Calculated properties

Ti3AuAl2(110) in P4/mmm, film thickness 8.0 Å | r²SCAN | work function Φ: 4.15 eV
AuCu5Sn6(11-20) in R-3, film thickness 7.2 Å | r²SCAN (remark: doubtful) | DOS within ~0.2 eV of E_F: 0.603 states/eV per atom
copper aluminate spinel, W(Al) defect, substituted fraction x = 1/16 | MS1 | DOS within ~0.4 eV of E_F: 0.224 states/eV per atom | degree of spin polarisation around E_F: -97.44 % | M_tot per cell: 5 μB | maximum site-projected spin moment: 0.518 μB
Na2ZnGe2S6 in Cc, Pb substituting for Na (6-fold site), 1 in 8 | r²SCAN | unit-cell parameter a: 7.340 angstrom | length of lattice vector b: 12.43 angstrom | lattice constant c: 11.51 angstrom | average of the 6 shortest interatomic distances from the doping site: 3.041 angstrom | atomic volume change ΔΩ/Ω_0: 0.606 %
Cu2SiS3 in Cm, As substituting for S (next to 3 Cu and 1 Si), 1 in 18 | HSE | calculated largest energy gap near the Fermi level: 1.736 eV | calculated gap between the highest occupied and lowest unoccupied levels: 0.000 eV; vs experiment: undoped Cu2SiS3 (phase not stated): band gap 2.56 eV
Mg2Cd2STe3 in C2, As(Te) defect (site 2 of 2), substituted fraction x = 1/12 | r²SCAN | M_tot per cell: 1 μB | maximum site-projected spin moment: 0.421 μB
AuNi3Sn3(010) in Cm, film thickness 10.0 Å | HSE | DOS within ~0.2 eV of E_F: 0.428 states/eV per atom
Sb6S4Se2Te3, neutral Sb-on-S antisite (site 3 of 4) in a sheet, 30-atom cell, from the pure elements | HSE (remark: doubtful: it includes the strain energy of another functional's geometry) | energy of formation: 1.10 eV